Calculated properties

crystal; symmetry; system; theory; result
LiMoOCl2F3; P-1; -; rev-vdW-DF2; crystal density 2.90 g/cm³
Pb4Hf3TiO12; Pm; gap: G0W0, wavelength: 532, height: 106; r2SCAN with the gap of G0W0 from r2SCAN, with independent particles; maximum refractive index over all polarization directions at a wavelength of 532 nm 2.38
Hf3(BO3)4; No. 220; -; r2SCAN; "shear modulus 24 GPa; Young's modulus E 65 GPa"
GaAlGeSiAs2; No. 31; -; r2SCAN; "shear modulus 51 GPa; Young's modulus E 125 GPa"
Y3InN2; P63/mmc; -; rev-vdW-DF2; "crystal density 6.03 g/cm³; E_compound − E_competing phases 28 meV per atom; density of states at the Fermi level 0.34 per eV per atom"
DySi3O; P-3m1; temperature: 300; HSE06; lattice part of the thermal conductivity parallel to c at 300 K (Boltzmann transport theory, HSE06 hybrid DFT) 4.66 W/(m·K)
Pr2ZnGe4; Pnma; -; PBEsol; "crystal density 7.16 g/cm³; density of states at the Fermi level 0.27 per eV per atom"
Y3InRh4O12; No. 26; -; Meep, on r2SCAN with the gap of HSE06; "wire-grid extinction ratio (ER) at λ = 193 nm 40.1 dB; 193 nm transmittance as a wire-grid polarizer 27 %"
Ni5O4S; P63/mmc; compare: mixture; RPBE; "V_0 (RPBE) 10.33 Å3/atom; E_form (GGA-RPBE) -0.399 eV per atom; maximum atomic moment m_max at the RPBE level 1.42 μB"
PrCr2Si2C; No. 123; (102)-oriented surface; PBEsol; surface energy 2.0 J/m^2
PbMgSi2O6; No. 15; -; r2SCAN; K_0 118 GPa
layered perovskite distrontium ruthenate; -; (001)-oriented surface; r2SCAN; work function 2.4 eV
beryllium selenate (BeSeO4); No. 20; -; r2SCAN+rVV10; LTC in the direction of easiest heat flow at 300 K from the phonon Boltzmann equation at the r2SCAN level 8.20 W/(m·K)
Ti2CoRu2IrAl2; R3m; -; PBEsol; average volume per atom 13 Å3/atom
FeCoGe2; No. 4; -; r2SCAN; "crystal density 8.67 g/cm³; E_compound − E_competing phases 151 meV per atom; cohesive energy 4.25 eV per atom; density of states at the Fermi level 0.43 per eV per atom"
BaMn2VO4(AsO4); No. 122; -; r2SCAN+U; E_form -2.3 eV per atom